Computed values

crystal	space group	system	theory	calculated band gap [eV]	experimental value
Hf1 Si2 Zr1	P21/m	-	PW91	0.00	-
Co1 P1 W1	Pnma	-	BLYP	0.00	-
ZnSnO3	C2/m	(001) surface, 15.3 Å film	DFT-PBE	1.66	ZnSnO3 (phase not stated): band gap = 3.5 eV (1e+20 carriers per cm³)
H4 Li4 Rh1	I4/m	(001) facet, 8.0 Å thick film	DFT-r2SCAN	0.00	-